Calculated properties

## triclinic ordered Hf0.5Zr0.5O2 in P-1, Si_Hf, an ordered alloy
G₀W₀@r²SCAN + r²SCAN relaxation energies results
remark: the host's gap may be too narrow; not converged with the cell's size; not checked against measurements
charge-state transition level (−1/−2) referenced to the VBM: 5.09 eV